DFT results

| crystal | functional | minimum Mo–Mo separation [Å] |
|---|---|---|
| Σ19 (116)[1-10] symmetric tilt grain boundary in bcc Mo | r²SCAN | 2.55 |